We ran r²SCAN+rVV10 on the band of the symmetric N-C stretch of CH3 bonded to N (mixed with the rock of CH3 bonded to N; 3 modes per cell) at the reacting site after the step Si-H* + Hf(NMe2)4 → Si-Hf(NMe2)3* + HNMe2 on 4H-SiC(0001), with one H on each top Si atom (1.0 nm² cell) (remark: the product may have lower forms) and found that its average length of the stretching bonds is 1.453 Å, its Cartesian interatomic force constant along the bond is 19.6 eV/Å² and its assigned motion's contribution to the vibrational band is 73 %.
When Al(C₂H₅)F₂ adsorbed on the Al-terminated NiAl(100) surface is calculated with rev-vdW-DF2 (remark: this method missed its lab check on binding energies), the free energy of adsorption with harmonic vibrational contributions at 200 °C and 10 Pa is -1.19 eV, the free energy of adsorption with harmonic vibrational contributions at 300 °C and 10 Pa is -0.92 eV and the free energy of adsorption with harmonic vibrational contributions at 400 °C and 10 Pa is -0.65 eV.
We ran HSE06 on a Si vacancy with added H near the interface of SiO2 on Si(001) (model 3) (3.4 Å from interface 1 on the Si side) (remark: one site in one model; a nearby site is lower; a lower state of another sort isn't counted; includes a wider rearrangement of the stack; its rebonding leaves an atom further out short of a bond; not checked against measurements) and found that its ΔE_rxn for passivation (ref. molecular H₂, E_F at Si midgap, neg. = exothermic) is -0.60 eV.
When a freestanding (001)-oriented tetragonal HfO₂ (P42/nmc) thin film with a thickness of 6 cation layers (indexing cell 3.6 Å × 3.6 Å × 5.2 Å, HCl uptake of 1 per 25 Å² per side) is calculated with LDA on r²SCAN+rVV10 geometries (remark: not checked against measurements; the film left that phase as it relaxed, and what it became depends on the search; the bare film is only metastable), the average adsorption energy E_ads per HCl molecule, referenced to the clean slab (negative if favourable) is -2.459 eV.
We ran r²SCAN+rVV10//rev-vdW-DF2 on the reaction Ni(Me-amd)2(g) + 2 SiH(CH3)3(g) → Ni(s) + 2 [CH3][N]1[SiH]2[N]([CH3])[C]12[CH3](g) + 3 C2H6(g) (Me-amd: N,N'-dimethylacetamidinate) (remark: this method missed its lab check, putting depositions too far uphill) and found that its electronic energy change of the reaction, ΔE is 1.67 eV, its Gibbs reaction energy at 200 °C, all gases at 1 bar each is 0.41 eV, its Gibbs reaction energy at 300 °C, all gases at 1 bar each is 0.14 eV and its Gibbs reaction energy at 400 °C, all gases at 1 bar each is -0.12 eV.
We ran r²SCAN on the Ca_Zr-Si_Zr complex in m-ZrO₂ (net charge -2 e) and found that its Bader charge on a single O atom at 3.9 Å from the defect centre, the higher of 2 distinct values there is -1.30 e and its Bader partial charge q on one oxygen atom lying 4.3 Å from the defect center is -1.31 e.
We ran HSE06 on r²SCAN geometries on an O atom (bonded to 2 In and 2 Zn at 2.00 to 2.17 Å) in amorphous In-Zn mixed oxide with a molar In-to-Zn ratio of 1:2 (quenched, defect-free, sample ID 4) (remark: such values missed their lab check; a learned potential made the glass) and found that its ¹⁷O C_Q is -4.15 MHz.
When the O atom (of those within 4 Å) whose 1s level changes most at an O vacancy (charge +2) in amorphous In-Ga-Zn oxide (In:Ga:Zn = 1:4:1) is calculated with HSE06 on r²SCAN geometries (remark: such values missed their lab check; a learned potential made the glass; most sites include a lasting rearrangement of the glass), the absolute value of C_Q(¹⁷O), averaged over the 3 sites with 1 Ga + 2 Zn coordination is 4.45 MHz, the absolute value of C_Q(¹⁷O), averaged over the 3 sites with 2 In + 2 Ga coordination is 2.84 MHz, the absolute value of C_Q(¹⁷O), averaged over the 5 sites with 1 In + 2 Ga coordination is 5.29 MHz and the ⟨abs(C_Q)⟩ of ¹⁷O over 3 sites bonded to 1 In, 1 Ga and 1 Zn is 5.73 MHz.
When the decomposition of Al(CH₃)₂Cl* to Al(CH₃)₂* + Cl* over Al/Co-terminated CoAl(110) in the presence of coadsorbed CO (6.6 nm⁻²) (simulation cell of 0.91 nm² in the surface plane) is calculated with harmonic transition-state theory on r²SCAN+rVV10//rev-vdW-DF2 (remark: the same calculation in rev-vdW-DF2 missed its lab check on clean surfaces' barriers; the slab's lower magnetic state isn't used; may be too fast, as any rise to the separated fragments isn't counted), the decadic logarithm of the forward rate coefficient in s⁻¹ at 200 °C is 7.3, the decadic logarithm of the forward rate coefficient in s⁻¹ at 300 °C is 8.2 and the decadic logarithm of the forward rate coefficient in s⁻¹ at 400 °C is 8.9.
We ran r²SCAN on (La, V):ZrO₂, antipolar orthorhombic Pbca, La/(all cations) = 3.12%, V/(all cations) = 3.12% (fully relaxed Zr₃₀LaVO₆₄ supercell, one special quasi-random structure) (remark: not checked against measurements) and found that its shortest cell edge in the pseudocubic setting is 5.057 Å, its second-longest pseudocubic lattice parameter is 5.113 Å and its length of the longest pseudocubic cell edge is 5.277 Å.
We ran r²SCAN+rVV10 on the band of the rock of CH3 bonded to N (the highest in wavenumber of 3 such; one mode per cell) at the reacting site after the step SiMe3(NMe2) → SiMe3* + NMe2* on W(110) (clean) (lateral cell size 1.1 nm²) (remark: the product may have lower forms) and found that its assigned motion's contribution to the vibrational band is 75 %.
We ran DD-PBE0 on HSE06 geometries on the In_Ga-Mg_Ga complex in GaN (charge 0, spin 1/2, about C1 symmetry, nucleus: Ga with 4 N at 1.92 to 1.95 Å, 5.05 Å from the atom with the most spin) (remark: may not be the lowest state of this charge; the cell is far too small for this state; sensitive to the k-mesh) and found that its C_Q(⁶⁹Ga) is -8.97 MHz and its Voronoi atomic spin population ρ is -0.001 electrons.
When the ligand transfer F* + B(CH3)3 → CH3* + BF(CH3)2, which hands CH3 to a top Al atom (originally bonded to 5 F) on α-AlF₃(112̄0) surface (lateral cell area of 1.39 nm²) is calculated with r²SCAN+rVV10 (remark: this method missed its lab check on barriers), the reaction barrier with respect to the adsorbed reactant is 0.47 eV, the TS energy relative to separated reactants is -0.29 eV and the energy barrier of the back reaction from the adsorbed products is 0.23 eV.
We ran HSE06 on the C_Al-Si_Al complex in α-Al₂O₃ (space group R3̄c) (charge +1, spin 1/2, about C3 symmetry, nucleus: Al with 6 O at 1.84 to 1.97 Å, 2.84 Å from the atom with the most spin, mean of 3 alike) (remark: the isotropic part lacks core polarization) and found that its isotropic hyperfine parameter a for ²⁷Al is 2.55 MHz and its axial part b of the aluminum-27 hyperfine interaction (A∥ = A_iso + 2b) is 0.96 MHz.
We ran collision theory for hard spheres 5 Å across on the gas-phase abstraction Zr(N(CH3)2)4 + OH → Zr(CH3NCH2)(N(CH3)2)3 + H2O (remark: not checked against measurements; no saddle was found, and the real rate may be far lower) and found that its log10 of an upper limit on the rate constant (cm³ molecule⁻¹ s⁻¹) at 100 °C in the high-pressure limit is -9.3, its log10 of an upper limit on the rate constant (cm³ molecule⁻¹ s⁻¹) at 200 °C in the high-pressure limit is -9.2, its log10 of an upper limit on the rate constant (cm³ molecule⁻¹ s⁻¹) at 300 °C in the high-pressure limit is -9.2 and its log10 of an upper limit on the rate constant (cm³ molecule⁻¹ s⁻¹) at 400 °C in the high-pressure limit is -9.1.
When Ge-doped 2H-MoTe₂ (P63/mmc) with 2.08% of Te sites substituted (5.4×10²⁰ cm⁻³) (bulk layered material, ordered neutral dopants, lattice constants fixed at pristine r2SCAN+rVV10 values, SOC neglected) is calculated with r²SCAN on r²SCAN+rVV10 geometries (remark: not checked against measurements), the VBM shift upon doping, with host-core alignment is -0.020 eV, the valence-band-edge spectral weight after doping is 94 %, the germanium character of the valence band edge is 0.2 %, the CBM shift upon doping, with host-core alignment is 0.002 eV, the spectral weight retained by the conduction band edge is 92 % and the germanium character of the conduction band edge is 0.5 %.
When Pb_Mg in MgO (charge 0, atom: Pb with 6 O at 2.33 to 2.34 Å, part of the defect) is calculated with r²SCAN, the ground-state Bader charge of Pb is 1.19 e.
We ran r²SCAN+rVV10 on the band of the antisymmetric C-H stretch of CH3 bonded to O (4 modes per cell) at the reacting site after the step O-Hf(OMe)3* + H2S → O-Hf(OMe)2(SH)* + MeOH (earlier: Hf(OMe)4 monomer binds at O-H and loses OMe as MeOH) on low-cristobalite SiO₂(101) (single-silanol coverage: 4.9 nm⁻²) (lateral cell size 1.6 nm²) (remark: not checked against measurements; the product may have lower forms) and found that its IR band intensity per simulation cell (electric field along the surface normal) is 29 km/mol.
We ran harmonic transition-state theory on r²SCAN+rVV10//rev-vdW-DF2 on the transfer of one hydrogen atom from CH₃CH₂I* to the surface, leaving CH₃CHI*, on Ir(111) initially covered with 1.9 EtCp groups/nm² (simulation cell of 1.61 nm² in the surface plane) (remark: the same calculation in rev-vdW-DF2 missed its lab check on clean surfaces' barriers; may be too fast, as any rise to the separated fragments isn't counted; a reactant or product has no intact minimum) and found that its decadic logarithm of the forward rate coefficient in s⁻¹ at 200 °C is 3.7, its decadic logarithm of the forward rate coefficient in s⁻¹ at 300 °C is 5.2 and its decadic logarithm of the forward rate coefficient in s⁻¹ at 400 °C is 6.3.
When K migration by the vacancy mechanism in RuSi (space group Pm-3m) (on Si's site, paired with a vacancy of Si) is calculated with r²SCAN (remark: this method missed its lab check; may not be converged with the cell's size), the E_a for diffusion at constant c_v is 2.06 eV.
We ran r²SCAN on Bi_As at the As core of the Lomer edge dislocation in GaAs (space group F4̄3m) (Burgers vector 1/2⟨110⟩, line along ⟨110⟩, glide plane (001), core structure: 5/7 ring, one defect per 16.0 Å of line) (remark: this method missed its lab check in Si; the crystal between the cell's cores is strongly sheared) and found that its dislocation binding energy for a Fermi level 0.24 eV above the valence band maximum, positive if attractive is 0.60 eV and its dislocation binding energy for a Fermi level 0.37 eV above the valence band maximum, positive if attractive is 0.60 eV.
When the dissociation of adsorbed HCOOH into adsorbed COOH and H on C₆H₆-precovered Mo(110) (1.7 C₆H₆ per nm²) (simulation cell of 1.75 nm² in the surface plane) is calculated with harmonic transition-state theory on rev-vdW-DF2 (remark: this method missed its lab check on clean surfaces' barriers; the barrier may be too high, as the path starts above the reactants' lowest state; any barrier to entering the layer is left out), the log10 γ (reaction probability per gas-phase collision with the surface, no blocking by the layer, 300 °C) is 0.0.
When Pt on Zn's site in Zn4SeS3 (space group P-43m) (an ordered alloy) is calculated with HSE06, the emission bandwidth at 300 K for hole capture by a center of charge -1 is 0.44 eV.
We ran r²SCAN+rVV10 on a free-standing (011) slab of antipolar orthorhombic (Pbca) Hf₀.₅Zr₀.₅O₂ with 8 cation layers (indexed using lattice parameters 10.0, 5.2 and 5.1 Å, alternating planes of hafnium and zirconium, uptake of 6 H₂O per 73 Å² cell on each face) (remark: not checked against measurements; some molecules are loosely bound and turn easily; sensitive to the arrangement of H) and found that its average metal–oxygen bond distance for O bonded to 3 cations on the side with the lower vacuum level is 2.12 Å, its mean Bader partial charge of O with cation coordination number 3 at the lower-vacuum-level termination is -1.31 e, its average bond distance d_avg on the lower-vacuum-level face for OH coordinated by 1 cation is 2.17 Å, its average OH Bader charge on the termination with the lower vacuum level (species bound to 1 cation) is -0.71 e, its average cation–OH bond length for OH coordinated to 2 cations on the lower-vacuum-level face is 2.16 Å and its ⟨q_Bader⟩ for OH coordinated by 2 cations on the lower-E_vac surface is -0.70 e.